According to r2SCAN, CMo2 [P-3m1] has a lattice constant a of 3.051 Å, a lattice constant c of 4.645 Å, a density of 9.042 g/cm³, a mean distance to the nearest neighbour of 2.112 Å, a shortest distance from Mo to its first shell of neighbours of 2.112 Å and a longest distance from Mo to its first shell of neighbours of 2.112 Å. Experiment gives it a = 3.002, c = 4.729 Å (Mo2C type, pseudohexagonal) and a density of 9.06 g/cm³ (Mo2C type, hexagonal, x-ray).
According to HSE06, PtS [P42/mmc] (-0.8% biaxial strain in the (110) plane) has a lattice constant a of 3.517 Å, a lattice constant c of 6.010 Å, a density of 10.15 g/cm³, a mean distance to the nearest neighbour of 2.313 Å, a shortest distance from Pt to its first shell of neighbours of 2.313 Å and a longest distance from Pt to its first shell of neighbours of 2.313 Å. Experiment gives unstrained PtS (P42/mmc) a density of 10.04 g/cm³ (300 K). Experiment gives unstrained PtS (tetragonal, P42/mmc) a = 3.47, c = 6.109 Å.
According to r2SCAN, Al2BP3 [I-4m2, no. 119] has a lattice constant a of 3.609 Å, a lattice constant c of 16.01 Å, a density of 2.512 g/cm³, a mean distance to the nearest neighbour of 2.208 Å, a shortest distance from B to its first shell of neighbours of 2.103 Å and a longest distance from B to its first shell of neighbours of 2.103 Å.
According to r2SCAN, BeTe [F-43m, no. 216] has a lattice constant a of 5.663 Å, a density of 4.997 g/cm³, a mean distance to the nearest neighbour of 2.452 Å and a mean distance from Te to its 4 nearest neighbours of 2.452 Å. Experimentally, it has a = 5.626 Å (sphalerite, 298 K) and a density of 5.09 g/cm³.
At the HSE06 level, K2Na2O4Pb [C2/m, no. 12] shows a lattice constant a of 12.49 Å, a lattice constant b of 3.540 Å, a lattice constant c of 8.696 Å, a density of 4.316 g/cm³, a mean distance to the nearest neighbour of 2.284 Å and a β of the conventional cell of 127.7 °.
At the HSE06 level, AgBiF4 [I4_1/amd, no. 141] ((001)-plane biaxial strain: +1.6%) shows a lattice constant a of 5.860 Å, a lattice constant c of 11.03 Å, a density of 6.887 g/cm³, a mean distance to the nearest neighbour of 2.424 Å, a shortest distance from F to its first shell of neighbours of 2.389 Å and a longest distance from F to its first shell of neighbours of 2.930 Å.
According to r2SCAN, Mg2CdZnO4 [P-4m2] has a lattice constant a of 3.308 Å, a lattice constant c of 9.392 Å, a density of 4.692 g/cm³, a mean distance to the nearest neighbour of 2.002 Å, a shortest distance from Zn to its first shell of neighbours of 1.989 Å and a longest distance from Zn to its first shell of neighbours of 1.989 Å.
According to r2SCAN, ordered Mg0.5Cd0.25Zn0.25Te [P-4m2, no. 115] ((110)-plane biaxial strain: +1%) has a lattice constant a of 4.514 Å, a lattice constant c of 12.98 Å, a density of 4.628 g/cm³, a mean distance to the nearest neighbour of 2.761 Å, a shortest distance from Mg to its first shell of neighbours of 2.792 Å and a longest distance from Mg to its first shell of neighbours of 2.800 Å.
According to PBEsol, PrPt5 [Cmmm] has a lattice constant a of 5.331 Å, a lattice constant b of 9.234 Å, a lattice constant c of 4.375 Å, a density of 17.21 g/cm³, a mean distance to the nearest neighbour of 2.737 Å and a mean distance from Pr to its 18 nearest neighbours of 3.325 Å.
According to r2SCAN, Sn7Si [R3m] (-0.75% biaxial strain in the (11-20) plane) has a lattice constant a of 4.527 Å, a lattice constant c of 44.27 Å, a density of 5.414 g/cm³, a mean distance to the nearest neighbour of 2.736 Å, a shortest distance from Si to its first shell of neighbours of 2.598 Å and a longest distance from Si to its first shell of neighbours of 2.730 Å.
At the r2SCAN level, ordered Ba0.25Ca0.75Ge2 [R32, no. 155] ([0001] axis strained uniaxially by -3%) shows a lattice constant a of 9.610 Å, a lattice constant c of 10.94 Å, a density of 4.775 g/cm³, a mean distance to the nearest neighbour of 2.698 Å, a shortest distance from Ge to its first shell of neighbours of 2.472 Å and a longest distance from Ge to its first shell of neighbours of 2.501 Å.
According to r2SCAN, Al2AsSb [R3m] (-0.5% uniaxial strain along [11-20]) has a lattice constant a of 4.192 Å, a lattice constant c of 20.61 Å, a density of 3.994 g/cm³, a mean distance to the nearest neighbour of 2.517 Å, a shortest distance from As to its first shell of neighbours of 2.464 Å and a longest distance from As to its first shell of neighbours of 2.532 Å.
According to r2SCAN, ordered GaSe0.75S1.25 [P1, no. 1] ((001)-plane biaxial strain: +2.4%) has a lattice constant a of 6.644 Å, a lattice constant b of 7.503 Å, a lattice constant c of 7.472 Å, a density of 3.805 g/cm³, a mean distance to the nearest neighbour of 2.275 Å and a shortest distance from Ga to its first shell of neighbours of 2.198 Å.
According to PBEsol, ordered Ba0.75Sr0.25GaSi [P-6m2, no. 187] ([0001] axis strained uniaxially by -0.75%) (remark: doubtful) has a lattice constant a of 8.415 Å, a shortest distance from Ga to its first shell of neighbours of 2.418 Å and a longest distance from Ga to its first shell of neighbours of 2.442 Å.
According to r2SCAN, gamma-FeSi2 has a lattice constant a of 5.343 Å, a density of 4.877 g/cm³, a mean distance to the nearest neighbour of 2.314 Å, a shortest distance from Fe to its first shell of neighbours of 2.314 Å and a longest distance from Fe to its first shell of neighbours of 2.314 Å. Experiment gives it a = 5.43 Å (γ, cubic CaF2 type, metastable phase). Experiment gives FeSi2 (β, Cmce) a density of 4.93 g/cm³ (300 K).
According to r2SCAN, HgIn4P4Se [R3m, no. 160] has a lattice constant a of 4.196 Å, a lattice constant c of 51.93 Å, a density of 5.428 g/cm³ and a mean distance to the nearest neighbour of 2.545 Å.
According to r2SCAN, TaRh2 [Cmmm] has a lattice constant a of 3.912 Å, a lattice constant b of 11.99 Å, a lattice constant c of 3.808 Å, a density of 14.38 g/cm³, a mean distance to the nearest neighbour of 2.686 Å and a shortest distance from Ta to its first shell of neighbours of 2.653 Å.
According to r2SCAN, CrMo2W [P4mm, no. 99] has a lattice constant a of 3.086 Å, a lattice constant c of 6.171 Å, a density of 12.09 g/cm³, a mean distance to the nearest neighbour of 2.654 Å and a mean distance from Mo to its 8 nearest neighbours of 2.687 Å.
At the r2SCAN level, Cu2Sc3Zr [P4/mmm, no. 123] ((001)-plane biaxial strain: -1.2%) shows a lattice constant a of 3.187 Å, a lattice constant c of 11.20 Å, a density of 5.155 g/cm³, a mean distance to the nearest neighbour of 2.855 Å, a shortest distance from Cu to its first shell of neighbours of 2.785 Å and a longest distance from Cu to its first shell of neighbours of 2.794 Å.
At the r2SCAN level, PtSi [P4/nmm] shows a lattice constant a of 3.433 Å, a lattice constant c of 4.936 Å, a density of 12.74 g/cm³ and a mean distance to the nearest neighbour of 2.414 Å. In the lab, PtSi (MnP type, Pnma) shows a density of 12.394 g/cm³ (X-ray density).
According to PBEsol, NbRhCo2 [P4/mmm] has a lattice constant a of 3.701 Å, a lattice constant c of 3.641 Å, a density of 10.45 g/cm³ and a mean distance to the nearest neighbour of 2.596 Å.
At the rVV10 level, InSe [P-1, no. 2] shows a lattice constant a of 4.213 Å, a lattice constant b of 4.716 Å, a lattice constant c of 6.352 Å, a density of 5.767 g/cm³, a mean distance to the nearest neighbour of 2.733 Å and a mean distance from Se to its 3 nearest neighbours of 2.747 Å. As measured, InSe (rhombohedral, R3m) has a density of 5.53 g/cm³.
At the r2SCAN level, alpha-Sn [Fd-3m, no. 227] shows a lattice constant a of 6.566 Å, a density of 5.570 g/cm³, a mean distance to the nearest neighbour of 2.843 Å, a shortest distance from Sn to its first shell of neighbours of 2.843 Å and a longest distance from Sn to its first shell of neighbours of 2.843 Å. As measured, Sn (Fd-3m) has a = 6.489 Å (α (gray tin, diamond cubic), 298 K) and a density of 5.75 g/cm³ (grey, diamond, 298 K).
According to r2SCAN, ordered KBa0.5Sr0.5I3 [R3, no. 146] ((0001)-plane biaxial strain: -0.5%) has a lattice constant a of 8.707 Å, a lattice constant c of 23.06 Å, a density of 3.503 g/cm³, a mean distance to the nearest neighbour of 3.350 Å, a shortest distance from Ba to its first shell of neighbours of 3.422 Å and a longest distance from Ba to its first shell of neighbours of 3.480 Å.